Computed values

DFT (PBEsol) gives In₅Al₂PAs₆ (No. 44) (remark: doubtful: the gap is so narrow that the bands may be inverted) a hole effective mass (harmonic mean over directions) of 0.058 m₀. DFT (r2SCAN) gives W₂Mo₂S₇Se (No. 156) a hole effective mass (harmonic mean over directions) of 0.820 m₀. rev-vdW-DF2 predicts that alpha-Bi2SeO5 (Aem2) has a hole effective mass (harmonic mean over directions) of 1.646 m₀. DFT (r2SCAN) predicts that Cs2SnGeCl6 (Pm) (remark: doubtful) has a hole effective mass (harmonic mean over directions) of 1.810 m₀. DFT (PBE) gives InAlP2 (R3m) (+2% biaxial strain in the (0001) plane) a hole effective mass (harmonic mean over directions) of 0.284 m₀, an E_strain of 8.553 meV/atom and a direction-averaged in-plane stress σip (positive for tension) of 2.827 GPa. r²SCAN+D3(BJ) predicts that Mo4SSe7 (P3m1) (+1% biaxial strain in the (0001) plane) has a hole effective mass (harmonic mean over directions) of 1.005 m₀, an E_strain of 2.674 meV/atom and a direction-averaged in-plane stress σip (positive for tension) of 2.261 GPa. RPBE gives rubidium bromide (RbBr) (No. 225) (lattice parameters set to RbI values) a hole effective mass (harmonic mean over directions) of 2.645 m₀. DFT (LDA) gives potassium chloride (KCl) (No. 225) (under an applied pressure of 3 GPa) a hole effective mass (harmonic mean over directions) of 1.187 m₀. PBE+U gives mercury manganese telluride (HgMnTe₂) (No. 8) (remark: doubtful: the gap is so narrow that the bands may be inverted) a hole effective mass (harmonic mean over directions) of 0.113 m₀. DFT (PBEsol) predicts that Hf₂SnGeO₈ (No. 65) (biaxial ε∥ = -0.75%, (010) plane) has a hole effective mass (harmonic mean over directions) of 1.716 m₀, an E_strain of 2.784 meV/atom and a direction-averaged in-plane stress σip (positive for tension) of -4.779 GPa. DFT (PBE) predicts that strontium lead hafnium oxide (SrPbHf₂O₆) (No. 25) (remark: doubtful) has a hole effective mass (harmonic mean over directions) of 1.742 m₀. GFN1-xTB (tight binding) gives AlB₃N₄ (No. 156) ((112̄0) biaxial strain, ε∥ = +2%, ε⊥ = 0) a hole effective mass (harmonic mean over directions) of 2.302 m₀, an E_strain of 11.94 meV/atom and a direction-averaged in-plane stress σip (positive for tension) of 12.56 GPa. DFT (PBEsol) predicts that HgZn₂S₂Se (No. 44) (remark: doubtful) has a hole effective mass (harmonic mean over directions) of 0.202 m₀. PBE+D3(BJ) gives PdBr2 (C2/c) (+3.6% shear strain between [001] and [010]) a hole effective mass (harmonic mean over directions) of 1.629 m₀, an E_strain of 0.471 meV/atom and a shearing stress of 0.157 GPa. DFT (PBEsol) gives tantalum vanadium oxide (TaVO₅) (No. 11) (biaxial ε∥ = -1.5%, (010) plane) a hole effective mass (harmonic mean over directions) of 2.274 m₀, an E_strain of 6.083 meV/atom and a direction-averaged in-plane stress σip (positive for tension) of -5.185 GPa. LAK gives gallium aluminum oxide (GaAlO₃) (No. 146) (remark: doubtful) a hole effective mass (harmonic mean over directions) of 2.101 m₀. rSCAN gives NbVO5 (Cm) (+0.8% biaxial strain in the (001) plane) a hole effective mass (harmonic mean over directions) of 2.072 m₀. PBE+D3(BJ) gives W₄S₇Te (No. 156) (uniaxial strain ε = -1.5% along [112̄0]) a hole effective mass (harmonic mean over directions) of 1.029 m₀, an E_strain of 3.158 meV/atom and a uniaxial normal stress (compression negative) of -3.680 GPa. DFT (LDA) gives MgScSe₂I (No. 119) a hole effective mass (harmonic mean over directions) of 1.110 m₀, a c11 of 60.73 GPa, a c12 of 35.39 GPa, a c13 of 45.54 GPa and a c33 of 99.82 GPa. PBE+D3 gives BaGeO₃ (No. 155) (remark: doubtful) a hole effective mass (harmonic mean over directions) of 2.134 m₀. revPBE predicts that SnSiO4 (F-43m) (remark: doubtful) has a hole effective mass (harmonic mean over directions) of 2.221 m₀. MS2 predicts that yttrium scandium gallium nitride (YScGaN₃) (No. 44) has a hole effective mass (harmonic mean over directions) of 0.468 m₀. DFT (PBEsol) predicts that GeSi₂O₆ (No. 5) (uniaxial strain ε = -1.6% along [001]) (remark: doubtful) has a hole effective mass (harmonic mean over directions) of 3.120 m₀. DFT (LDA) gives BeSO₄ (No. 216) (remark: doubtful) a hole effective mass (harmonic mean over directions) of 1.728 m₀. SCAN predicts that TiGeO₄ (No. 30) (remark: doubtful) has a hole effective mass (harmonic mean over directions) of 1.931 m₀. revPBE predicts that barium zirconium hafnium oxide (Ba₃ZrHf₂O₉) (No. 123) (uniaxial strain ε = +1.5% along [001]) (remark: doubtful) has a hole effective mass (harmonic mean over directions) of 1.196 m₀. RPBE gives TiSiC₂ (No. 156) ((0001) biaxial strain, ε∥ = +1.5%, ε⊥ = 0) a hole effective mass (harmonic mean over directions) of 0.350 m₀. DFT (PBE) gives Al₄GeSiS₁₀ (No. 31) (biaxial ε∥ = +1.6%, (001) plane) a hole effective mass (harmonic mean over directions) of 2.111 m₀, an E_strain of 3.152 meV/atom and a direction-averaged in-plane stress σip (positive for tension) of 1.619 GPa. DFT (r2SCAN) gives hafnium tungsten oxide (HfWO₅) (No. 5) (remark: doubtful) a hole effective mass (harmonic mean over directions) of 3.185 m₀. r²SCAN+D3(BJ) gives PbCdSSe (No. 160) (under an applied pressure of 4 GPa) a hole effective mass (harmonic mean over directions) of 0.423 m₀. DFT (PBE) predicts that a free-standing 2D crystal of HfSSe (+3.2% uniaxial strain along the shortest lattice vector) has a hole effective mass (harmonic mean over directions) of 0.212 m₀, an E_strain of 8.343 meV/atom and a 2D uniaxial stress σ (positive in tension) of 2.104 N/m. DFT (PBEsol) predicts that PbSrSn2O6 (P4/mmm) (remark: doubtful) has a hole effective mass (harmonic mean over directions) of 1.323 m₀.